Simulation summary

At the PBEsol level, the La-Pt-Al compound LaPt₃Al₂ [P6/mmm] (strained +4.5% in shear between [0001] and [112̄0]) (remark: without LO-TO splitting) shows a maximum zone-center phonon frequency (no LO-TO splitting) of 384 1/cm. At the EAM (force field) level, the Ni-Cu-Al compound NiCuAl₂ [P6̄m2] (remark: doubtful: it relaxed to a cell whose proportions differ from the given one's by over 8%; without LO-TO splitting) shows a maximum zone-center phonon frequency (no LO-TO splitting) of 295 1/cm. At the HSE06 level, the Ir-Pd-Li compound Ir₂PdLi₃ [Cmmm] (remark: without LO-TO splitting) shows a maximum zone-center phonon frequency (no LO-TO splitting) of 515 1/cm. At the PET-OMAD-S (machine-learned potential) level, Ga5 P3 Sb2 [R3m] (remark: without LO-TO splitting) shows a maximum zone-center phonon frequency (no LO-TO splitting) of 351 1/cm.